Simulation summary

* N dangling bond (backed by two Si) with S in place of the N near the interface of nitrided SiO2 on Si(110), 0.2 Å on the silicon side of interface no. 2: r2SCAN meta-GGA (remark: one site in one model; the defect moves or rebonds away from this site; not checked against measurements) passivation reaction energy (negative if exothermic) exchanging atoms with orthorhombic S8 and N2 molecules (Fermi level at mid-gap of Si) 0.27 eV